First-principles data

Task: estimate the r2SCAN on r2SCAN+rVV10 geometries result for a surface O atom (bonded to 2 Ga; 0.4 Å below the surface's top heavy atom) of bare amorphous InGaZnO4 (remark: one small patch, and a learned potential made the glass).
Answer: initial-state Bader charge of O (no core hole) -1.19 e and net Bader charge of the core-ionized oxygen atom, core-hole charge included -0.71 e

Q: What does DFT (r2SCAN) give for a free-standing (0001) nanofilm (thickness 1.11 nm) of MoP (P-6m2) (thickness 7 atomic layers, two Mo-terminated surfaces, plus an ordered top-side O adlayer, areal density 5.5 at./nm², T = 300 K, I ∥ [11-20], resolved by atomic-sphere weights)?
A: The relative contribution of adsorbed oxygen to the ballistic conductance is 0.9 %, the relative contribution of atomic layer 1 from the top (molybdenum) to the ballistic conductance is 22.7 %, the relative contribution of atomic layer 2 from the top (phosphorus) to the ballistic conductance is 0.7 %, the relative contribution of atomic layer 3 from the top (molybdenum) to the ballistic conductance is 22.5 %, the relative contribution of atomic layer 4 from the top (phosphorus) to the ballistic conductance is 1.1 % and the relative contribution of atomic layer 5 from the top (molybdenum) to the ballistic conductance is 24.3 %.

Task: estimate the DFT (r2SCAN) result for cleavage through a sheet of interstitial C in the (111) plane of Al (Fm-3m) (3.63 C per nm² or 1 per 4 primitive cells of the plane, neutral cell, cut between atomic planes 2.30 Å apart).
Answer: cleavage stress σ at an opening of 2.2 Å (unrelaxed) 3.05 GPa

Q: What does RPBE + transition-state theory with r2SCAN vibrations give for RhSi (Pnma) (0.2 at.% excess Rh) (remark: the same calculation in r2SCAN missed its lab check on diffusion in compounds; a lower path may exist)?
A: The activation energy for net-transport (non-tracer) diffusion of whole formula units along the a axis at 300 °C is 2.03 eV, the log10 of the mass-transport (not tracer) diffusion coefficient of whole formula units in cm²/s at 100 °C along the a axis is -30.9, the log10 of the mass-transport (not tracer) diffusion coefficient of whole formula units in cm²/s at 300 °C along the a axis is -21.3 and the log10 of the mass-transport (not tracer) diffusion coefficient of whole formula units in cm²/s at 400 °C along the a axis is -18.7.

Task: estimate the HSE06 ΔSCF result for an O atom (bonded to 3 Al at 1.78 to 1.79 Å; 2.5 Å from the defect's centre; 5.7 Å into the amorphous Al2O3 from the interface) at an O vacancy (charge +2; 4.5 Å into the amorphous Al2O3 from the interface) in a stack of Al2O3-covered, cation-terminated In0.5Ga0.5As(001) (remark: atoms' shifts narrowly missed their lab check; one small model of the interface; the alloy is an ordered stand-in).
Answer: ΔEB(O 1s) relative to the same atom in the defect-free system 1.75 eV

Task: estimate the DFT (PBEsol) result for diffusion of the Co vacancy along the coincidence interface of Si-terminated CoSi2(111) with Ta-terminated WC-type TaN(0001) (7:12 coincidence cell, rotation angle 10.9°, TaN strained by -2.2% and -2.2%) (remark: the same calculation in r2SCAN missed its lab check; an idealized interface).
Answer: defect segregation energy, E_seg, from the CoSi2 bulk to the boundary (negative for attraction) -0.68 eV

Task: estimate the ωB97M-V//ωB97X-D3(BJ) result for gaseous BiBr2 (name: bismuth dibromide) (remark: not checked against measurements).
Answer: first vertical ionization energy 8.22 eV, IE_ad 8.16 eV, VEA 2.13 eV, electron affinity (adiabatic) 2.48 eV and vertical photodetachment energy of the anion 3.56 eV

Task: estimate the PBEsol + Boltzmann transport with a constant mean free path result for Li2In (Cmcm) (r2SCAN structure, axes c < a < b) (remark: not checked against measurements).
Answer: transverse orbital magnetoresistance ratio averaged over three axes for field times mean free path of 100 T nm 1.8 %, transverse orbital magnetoresistance ratio averaged over three axes for field times mean free path of 1000 T nm 36 %, orbital Δρ/ρ (B ∥ I, three-axis average, Bℓ = 100 T nm) 0.47 % and orbital Δρ/ρ (B ∥ I, three-axis average, Bℓ = 1000 T nm) 12 %

Q: What does DFT (r2SCAN) give for a defect pair of Si substituting for Hf and N substituting for O in monoclinic HfO2 (charge +3, on the O site with 3 Hf at 2.04 to 2.14 Å, atom: N with 2 O at 1.42 to 1.46 Å, 1 Si at 1.82 Å and 1 Hf at 2.55 Å, part of the defect)?
A: The ground-state partial charge on nitrogen from Bader analysis is -0.38 e.

Task: estimate the DFT (r2SCAN) result for a-In-Ga-O (In:Ga = 2:1) containing an H_i defect (charge +1, hydroxyl O bonded to Ga at 1.92 and 2.17 Å and In at 2.37 Å, next O at 1.74 Å from H) (remark: a learned potential made the glass; this method's wavenumbers just missed their lab check).
Answer: O-H stretching mode frequency (harmonic) 3177 cm⁻¹, oxygen–hydrogen bond length 0.994 Å and Bader atomic charge of H 0.61 e

Q: What does scalar-relativistic PBE0 give for an isolated pair of neutral Li and Se atoms (lowest electronic state found, head-on collision, by centre-of-mass energy) (remark: not checked against measurements)?
A: The r_min at 1000 eV is 0.2794 Å and the r_min at 3000 eV is 0.1656 Å.

Q: What does rev-vdW-DF2 give for bismuth atom replacing selenium in a free-standing 2H-MoSe2 monolayer (remark: not checked against measurements)?
A: The E_f (q = 0) vs. solid Bi and solid Se is 2.17 eV.

Task: estimate the rev-vdW-DF2 result for As substituting for one Si atom at a depth of 0.6 Å in Co/Si-terminated CoSi(100).
Answer: As height above the topmost atoms of the clean surface -0.34 Å, off-centre displacement of the arsenic atom 0.31 Å, closest arsenic–cobalt contact distance 2.26 Å, closest arsenic–silicon contact distance 2.70 Å, Bader net atomic charge Q(As) -0.10 e and greatest distance moved by a host atom 0.08 Å

Q: What does r2SCAN-D4//ωB97X-D3(BJ) give for the gas-phase dissociative electron attachment e⁻ + Zn(SiCl3)Cl → ZnCl + SiCl3⁻ (remark: not checked against measurements)?
A: The thermodynamic threshold energy at 0 K is 0.19 eV.

Q: What does r2SCAN-D4//ωB97X-D3(BJ) give for the gas-phase ion-pair formation e⁻ + GaMe2(NEt2) → GaMe2⁻ + NEt2⁺ (rearranged) + e⁻ (remark: not checked against measurements)?
A: The thermodynamic threshold energy at 0 K is 7.51 eV.

Q: What does ωB97M-V//ωB97X-D3(BJ) give for the gas-phase dissociation SiCl2(OtBu)⁺ → SiCl2⁺ + OtBu (remark: not checked against measurements)?
A: The ΔE_diss(0 K) is 5.75 eV.